Q: What does GFN1-xTB (tight binding) give for rhombohedral Ga5N4Sb (space group R3m, #160) (+0.5% (0001) biaxial strain)?
A: The energy relative to the unstrained cell is 0.455 meV/atom and the mean in-plane stress, positive in tension is 0.931 GPa.

Q: What does DFT (PBEsol) give for wurtzite BeO (+3.6% [11-20]/[1-100] shear strain)?
A: The energy relative to the unstrained cell is 4.326 meV/atom and the shear stress is 5.629 GPa.

Q: What does WC give for monoclinic Cd2Hg4S3Se3 (space group Cm, #8) (-2.4% (100) biaxial strain)?
A: The energy relative to the unstrained cell is 3.656 meV/atom and the mean in-plane stress, positive in tension is -0.903 GPa.

Task: estimate the DFT-LDA result for CuGaSi2O6 (space group R3) (+2% biaxial strain in the (0001) plane, other dimensions held).
Answer: energy relative to the unstrained cell 12.62 meV/atom and mean in-plane stress, positive in tension 11.66 GPa

Q: What does r²SCAN+D3(BJ) give for Hf3ZrS5Te3 (space group P3m1) (+2.4% biaxial strain in the (0001) plane)?
A: The energy relative to the unstrained cell is 10.12 meV/atom and the mean in-plane stress, positive in tension is 2.762 GPa.

Task: estimate the EAM (force field) result for cubic TaMoNiAl (space group F-43m, #216) (-0.75% axial strain in the [001] direction).
Answer: energy relative to the unstrained cell 0.098 meV/atom and uniaxial stress, positive in tension -0.267 GPa

Q: What does r2SCAN meta-GGA give for tetragonal RhCo4Ga5 (space group P4/mmm, #123) (-0.5% axial strain in the [001] direction) (remark: doubtful)?
A: The energy relative to the unstrained cell is 0.101 meV/atom and the uniaxial stress, positive in tension is -0.372 GPa.

Q: What does r2SCAN meta-GGA give for Ga4Al2PSb5 (space group R3) (-4.5% biaxial strain in the (10-10) plane)?
A: The energy relative to the unstrained cell is 44.95 meV/atom and the mean in-plane stress, positive in tension is -5.717 GPa.

Task: estimate the PET-OMAD-S (machine-learned potential) result for GaAl5P5As (space group P3m1) (-3.6% biaxial strain in the (0001) plane).
Answer: energy relative to the unstrained cell 30.39 meV/atom and mean in-plane stress, positive in tension -6.779 GPa

Q: What does SevenNet-0 (machine-learned potential) give for NbC (space group P-6m2) (+1.6% uniaxial strain along [0001])?
A: The energy relative to the unstrained cell is 4.351 meV/atom and the uniaxial stress, positive in tension is 7.344 GPa.

Q: What does MACE-MPA-0 (machine-learned potential) give for orthorhombic KNaTa2O6 (space group Amm2, #38) (+4.5% (001) biaxial strain)?
A: The energy relative to the unstrained cell is 51.56 meV/atom and the mean in-plane stress, positive in tension is 13.28 GPa.

Task: estimate the rigid-ion Morse (force field) result for ilmenite-type MgGeO3 (space group R-3) (-1% uniaxial strain along [1-100]).
Answer: energy relative to the unstrained cell 0.952 meV/atom and uniaxial stress, positive in tension -3.109 GPa